Q: What does HSE06 on r2SCAN+rVV10 geometries give for a slab model of the tetragonal ZrO₂ (001) surface (P42/nmc, free-standing, 6 cation layers) (indexed with a = 3.6 Å, b = 3.6 Å, c = 5.2 Å, 1 × (O → 2 F) per 26 Å² surface cell on each side) (remark: not checked against measurements; the film left that phase as it relaxed, and what it became depends on the search; the bare film is only metastable)?
A: The E(products) − E(reactants) per O replaced by 2 F when the clean slab reacts with HF and liberates H₂O is -2.689 eV.